We ran r2SCAN on the (210) face of Co9Al7 [Pm-3m] and found that its surface energy per unit area is 2.60 J/m².
We ran r2SCAN+rVV10 on the (110) face of MgTe [Fm-3m] and found that its surface energy per unit area is 0.55 J/m².
We ran r2SCAN on the (112) face of Ho2Pt [Pnma] and found that its surface energy per unit area is 1.24 J/m².
We ran r2SCAN+rVV10 on the (10-16) face of WMo3Se2S6 [P-6m2] (remark: may be polar) and found that its surface energy per unit area is 1.28 J/m².